Computed values

When hydrogen dissolved in Rh alloyed with 25 ppm Ir at 150 °C under −1 GPa is calculated with PBE with harmonic solubility and trapping (remark: positive pressure is hydrostatic tension), the log10 of the apparent solubility (Sieverts' constant) in mol/m³/Pa^0.5 is -3.16.